When the (100) face of orthorhombic magnesium orthostannate in Pbam (7.8 Å thick film) is calculated with PBEsol, the ionization potential is 6.5 eV.
In the lab, GaAs (F-43m) shows an ionisation energy of 5.47 eV (vacuum-cleaved surface). When the (101̄0) face of WZ gallium monoarsenide (6.9 Å thick film) is calculated with RPBE+D3, the ionization potential is 4.8 eV.
When the (110) face of tetragonal BiPb in P4/mmm (10.0 Å thick film) is calculated with PW91 (remark: doubtful), the electronic DOS in a window of about ±0.2 eV centered on the Fermi energy is 0.651 states/eV per atom.
We ran r²SCAN on InGa4AlN6 in Cm and found that its separation of the closest pair of atoms is 1.884 angstrom.
When the (112̄0) face of rhombohedral Cd₄MgSe₃Te₂ in R3m (4.4 Å thick film) is calculated with WC, the ionization potential is 5.7 eV.
We ran LDA on the (111) face of gold (9.5 Å thick film) and found that its electronic DOS in a window of about ±0.2 eV centered on the Fermi energy is 0.307 states/eV per atom.
We ran AM05 on orthorhombic PtHfSi₂ in Pmn2₁ (remark: doubtful: it includes the strain energy of another functional's geometry) and found that its ΔE_f is -0.7 eV atom⁻¹.
When the (100) face of orthorhombic MoWVSi₆ in Fmm2 (4.5 Å thick film) is calculated with r²SCAN+SOC (remark: doubtful: it includes the strain energy of another functional's geometry), the γ_surf is 2.2 J/m2.